With DFT (r2SCAN), we obtain for monoclinic Rb<sub>3</sub>PbBi<sub>3</sub> in No. 8 a heat of formation of -0.43 eV atom⁻¹.